When the reaction Mo(N(CH3)2)3(NH2)* + H* → Mo(N(CH3)2)2(NH2)* + HN(CH3)2* on Mo/N-terminated β-Mo2N(001) is calculated with optB88-vdW//rev-vdW-DF2 (remark: this method puts whole depositions too far uphill), the energy of reaction with all species adsorbed separately is -0.14 eV.
When TaCl5(ads) → TaCl4(ads) + Cl(ads) on TaSi2(10-12) (Si termination, Si precoverage 11.8 nm⁻²) (supercell area of 1.53 nm²) is calculated with optB88-vdW//rev-vdW-DF2 (remark: the same calculation in rev-vdW-DF2 missed its lab check on clean surfaces' barriers), the energy of the activated complex relative to the reactant in the gas phase is -1.31 eV and the ΔETS relative to the clean surface (gas-phase reference for both) is 0.08 eV.
We ran rev-vdW-DF2 on loss of one H atom from adsorbed CH2CH2N(CH2)CH2 to the surface, forming CH2CHN(CH2)CH2* and H*, on Al-terminated Ni2Al3(10-11) (remark: not checked against measurements) and found that its energy of reaction with all species adsorbed separately is 0.09 eV.
When a near-interface nitrogen interstitial in SiO2/Si(001) model 2 (interface 1, 1.3 Å into the Si, coordinated by 3 Si in charge state +1 and 3 Si in charge state -1, Fermi level at the valence-band maximum of Si, relative to the N2 molecule) is calculated with HSE06 (remark: one site in one model; not checked against measurements), the formation energy, charge state +1 is -0.82 eV.
We ran rev-vdW-DF2 on P_Si in ScSi(010) (Sc-terminated, site depth 0.4 Å) (axis convention c < a < b) and found that its P z-coordinate relative to the top atoms of the clean slab (positive towards vacuum) is -0.26 Å, its displacement Δr of P from its nominal lattice site is 0.14 Å, its nearest-neighbor P–Si distance is 2.65 Å, its nearest-neighbor P–Sc distance is 2.66 Å, its net Bader charge of P is -1.52 e and its max. host atom displacement is 0.08 Å.
When the third transition structure of aqueous F⁻ cleaving the Si-N bond of Si(NH2)3-NH2 (silicon nitride cluster model) (2 further explicit waters, etchant at 1 mol/L, associative path; at this point: Si-N breaks) is calculated with B3LYP-D4/C-PCM, the distance between the central Si and the leaving N is 2.683 Å and the imaginary frequency (absolute value) is 106 1/cm.
When gaseous NbCl5(py) (name: pentachloro(pyridine)niobium) is calculated with ωB97M-V without VV10//ωB97X-D3(BJ), the magnitude of the dipole moment is 6.33 D.
When a Ga atom (bonded to 5 O; 3.24 Å from the defect) at an O vacancy with one H 3.9 Å away (charge +1; as H on metal; the missing O was bonded to 3 Ga; the metals nearest to the vacant site are Ga at 1.8 Å, Ga at 2.1 Å, Ga at 2.4 Å, Ga at 2.9 Å and Ga at 3.2 Å) in amorphous Ga-Zn oxide (Ga:Zn = 5:1) is calculated with r2SCAN (remark: not checked against measurements; a learned potential made the glass; without the cell's charged background, about 0.2 eV higher per unit of positive charge; with the core hole its sign may differ), the initial-state chemical shift of the Ga 1s binding energy from its mean in the defect-free film is 0.41 eV and the initial-state chemical shift of the Ga 1s XPS binding energy from the same atom's defect-free value is 0.25 eV.
When hafnium at the silicon position (HfSi) in NiSi2 (Fm-3m, No. 225) is calculated with PBEsol on r2SCAN geometries (remark: not checked against measurements), the solution energy of Hf relative to bulk Hf and bulk Si is 0.32 eV.
When an aluminum–vacancy defect pair (AlZn–VIn) in ZnGaInO4 (P2/m, No. 10) (cation-ordered structure, In site coordinated by 6 O, average distance 2.19 Å, total magnetic moment 2 μB for q = 0 and 1 μB for q = -1) is calculated with DD-r2SCAN (remark: one charge is never the lowest (negative U); the same atoms are lower as another defect; the spin is unsure; such values missed their lab check), the vertical emission energy for recombination of a conduction band electron with the defect in charge state 0 is 1.18 eV, the vertical optical transition energy for electron ionization at q = -1 is 3.95 eV, the vertical emission energy for radiative hole capture at charge state -1 is 0.13 eV and the vertical hole photoionization energy of the defect in charge state 0 is 2.91 eV.
When Be on Ga's site next to P on N's site in wurtzite GaN (P63mc) (charge 0, Cs symmetry) is calculated with RPBE at r2SCAN's lattice, the average Be–N bond length over 3 bonds to the defect Be is 1.726 Å.
When interstitial H near the interfaces of ZrO2 on an interfacial SiO2 layer on Si(001) (1.0 Å deep in a-ZrO2 from interface 3, the 2nd SiO2/ZrO2 interface, bonded to 1 O at q = +1, to 2 Zr at q = -1) is calculated with HISS (remark: one site in one model; one charge is only metastable; the H stays a proton, with its electrons on the stack's own atoms; not converged with the cell's size; its depth differs with its charge; the same calculation in HSE06 missed its lab check), the thermodynamic transition level ε(0/-1) relative to the Si valence band maximum is -0.69 eV.